DFT results

We ran LAK on r2SCAN geometries on an O atom (bonded to 3 Ga; 3.82 Å from the defect) at interstitial H (charge -1; as H on metal; nearest metals Ga at 1.6 Å, Zn at 1.8 Å, Ga at 3.0 Å, Ga at 3.1 Å and Ga at 3.2 Å) in Ga-Zn-O in the amorphous phase (Ga:Zn at. ratio 2:1) (remark: such values missed their lab check; a learned potential made the glass; usually not the lowest form at this charge; includes a lasting rearrangement of the glass) and found that its C_Q (e²qQ/h) of ¹⁷O is 5.82 MHz.